Computed values

At the r²SCAN on HSE06 geometries level, the carbon–magnesium complex (C_O–Mg_Hf) in m-HfO2 (charge -1, spin 1/2, on the O site with 3 Hf at a mean 2.08 Å, about C1 symmetry, nucleus: O with 4 Hf at 2.11 to 2.28 Å, 2.54 Å from the atom with the most spin) (remark: this charge is never the stable one; in a test radical the isotropic part was over 25% off the all-electron value) shows an isotropic ¹⁷O hyperfine coupling a of -18.4 MHz and an axial ¹⁷O hyperfine coupling b (A∥ = a + 2b) of -4.80 MHz.